Simulation summary

With ωB97M-V//ωB97X-D3(BJ), we obtain for the gas-phase dissociative ionization e⁻ + B(OMe) → B + OCH3⁺ (rearranged) + 2 e⁻ (remark: not checked against measurements) a thermochemical threshold energy at 0 K of 13.48 eV.